First-principles data

r2SCAN predicts that Li₂Fe(SO₄)₂ in No. 5 has a magnetization M of 0.0 μ_B/atom.
r2SCAN gives full-Heusler YPd₂Sn a magnetization M of 0.0 μ_B/atom.
r²SCAN+rVV10 gives Li₃Ti₃Cl₁₄ in No. 1 (remark: the magnetic order is undecided) a magnetization M of 0.1 μ_B/atom.
r²SCAN+U predicts that Rb₄NaCr₃F₁₂ in No. 109 has a magnetization M of 0.0 μ_B/atom.
r²SCANh gives Mg₃NiS₄ in No. 221 a magnetization M of 0.0 μ_B/atom.
optB86b-vdW gives PbHSI in No. 12 a magnetization M of 0.0 μ_B/atom.
r2SCAN predicts that PaHfSe₄ in No. 10 (remark: the magnetic order is undecided) has a magnetization M of 0.2 μ_B/atom.
r²SCAN+rVV10 predicts that Mg₂Al₂SbN₅ in No. 1 has a magnetization M of 0.0 μ_B/atom.
r2SCAN gives Mo2ReSi6 in I4/mmm a magnetization M of 0.0 μ_B/atom.
PBE gives FeZn₂ in No. 123 a magnetization M of 0.0 μ_B/atom.
r²SCAN+rVV10 gives CaPd₃Cu₂As₃ in No. 63 a magnetization M of 0.0 μ_B/atom.
r²SCAN+D4 predicts that GeS₂Br₆F₆ in No. 147 has a magnetization M of 0.0 μ_B/atom.
r2SCAN gives CaPtP in No. 26 a magnetization M of 0.0 μ_B/atom.
Experimentally, NiMnO3 (R-3) has a saturation moment per atom of 0.088 μB (298 K, room temperature, not ground state). r2SCAN predicts that NiMnO₃ in No. 182 has a magnetization M of 0.2 μ_B/atom.
r²SCAN+U gives Li₂Fe₃Te₂O₁₂ in No. 148 a magnetization M of 0.0 μ_B/atom.
PBE predicts that CuPtO₃ in No. 65 has a magnetization M of 0.0 μ_B/atom.
r²SCAN+rVV10 predicts that Rb(HF)F·H₂O in No. 9 has a magnetization M of 0.0 μ_B/atom.
r²SCAN+rVV10 gives rubidium hexafluoronickelate(IV) in No. 225 a magnetization M of 0.0 μ_B/atom.
PBE gives Hf₂Zr₂Al₃ in No. 191 a magnetization M of 0.0 μ_B/atom.
r2SCAN gives TmPtZn₄ in No. 194 (remark: 4f moments left out) a magnetization M of 0.0 μ_B/atom.
r²SCAN+rVV10 gives Ba3InN in C2/m a magnetization M of 0.0 μ_B/atom.
PBE gives BaRu₄As₁₂ in No. 204 a magnetization M of 0.0 μ_B/atom.
LAK predicts that Cs₂K₂BeP₂ in No. 166 has a magnetization M of 0.0 μ_B/atom.
r2SCAN gives Sr₂Ge₂F in No. 12 a magnetization M of 0.0 μ_B/atom.
r²SCAN+rVV10 predicts that Ra2SbI in R-3m has a magnetization M of 0.0 μ_B/atom.
r2SCAN gives Fe2HfN3 in P-3m1 a magnetization M of 0.0 μ_B/atom.
PBE gives Th₃Pd₃Sb₄ in No. 220 a magnetization M of 0.0 μ_B/atom.
r2SCAN predicts that Ti₃Fe₉Ge₄ in No. 221 has a magnetization M of 0.1 μ_B/atom.
HSEsol gives CsLuCdTe₃ in No. 63 a magnetization M of 0.0 μ_B/atom.
r²SCAN+rVV10 gives CaFeSi in No. 129 a magnetization M of 0.0 μ_B/atom.
r²SCAN+rVV10 predicts that RbMn2CuP2 in P4/nmm has a magnetization M of 0.0 μ_B/atom.
r²SCAN+rVV10 gives Ca₃SbP in No. 221 a magnetization M of 0.0 μ_B/atom.